First-principles data

With GLLB-SC, we obtain for MgTa2O6 in P42/mnm (at 12 GPa) a harmonic mean of the directional hole effective masses of 2.182 m0.
Calculations on Pb3Hf2SnO9 in Pm, No. 6 with r²SCAN yield a V/N of 14.1 A^3/atom.
With r²SCAN, we obtain for ZrTiNbN3 in Imm2, No. 44 (biaxially strained by +1.6% in the (001) plane) an electronic DOS in a window of about ±0.2 eV centered on the Fermi energy of 0.406 states/eV per atom.
With PBEsol, we obtain for Mg2H2GeO5 in Imm2 an E_f of -1.98 eV/atom.